Calculated properties

| crystal | symmetry | case | method | result |
|---|---|---|---|---|
| CuMo5Nb6 | #71 | (001) facet, 13.5 Å slab | r2SCAN meta-GGA | average distance from each atom to its closest neighbor 2.708 Å; extent of the slab's atomic coordinates along the surface normal 11.29 Å; minimum atomic pair distance r_min 2.641 Å |
| Pb2CaTe3 | - | thin (010)-oriented layer, approx. thickness 10 Å, Sr instead of the outermost Ca | DFT (PBEsol) | average distance from each atom to its closest neighbor 3.143 Å; separation of the outermost nuclei along the surface normal 6.492 Å; substituent–host nearest-neighbor distance in the film 3.189 Å |
| Ni2Cr | #139 | (001) facet, 5.3 Å slab | r2SCAN meta-GGA | average distance from each atom to its closest neighbor 2.419 Å; extent of the slab's atomic coordinates along the surface normal 3.394 Å; minimum atomic pair distance r_min 2.419 Å |
| AlZr6As2 | #189 | (10-10) facet, 12.7 Å slab | r2SCAN meta-GGA | average distance from each atom to its closest neighbor 2.775 Å; extent of the slab's atomic coordinates along the surface normal 11.01 Å; minimum atomic pair distance r_min 2.713 Å |
| Ni4CoFe5 | - | thin (110)-oriented layer, ~8 Å thick ({310} of the parent tetragonal lattice), outermost Fe replaced by Pd | DFT (PBEsol) | average distance from each atom to its closest neighbor 2.428 Å; separation of the outermost nuclei along the surface normal 7.379 Å; substituent–host nearest-neighbor distance in the film 2.540 Å |
| Ga2In3AsSb4 | #8 | (010) facet, 6.7 Å slab | r2SCAN meta-GGA | average distance from each atom to its closest neighbor 2.640 Å; extent of the slab's atomic coordinates along the surface normal 5.094 Å; minimum atomic pair distance r_min 2.419 Å |
| Pt3Nb2 | #71 | (001) facet, 14.2 Å slab | r2SCAN meta-GGA | average distance from each atom to its closest neighbor 2.758 Å; extent of the slab's atomic coordinates along the surface normal 12.64 Å; minimum atomic pair distance r_min 2.741 Å |
| ordered Zr0.75Ti0.25Se2 | #166 | isolated sheet, 1L | HSE06+D3 | average distance from each atom to its closest neighbor 2.618 Å; separation of the outermost nuclei along the surface normal 3.173 Å; a 7.452 Å |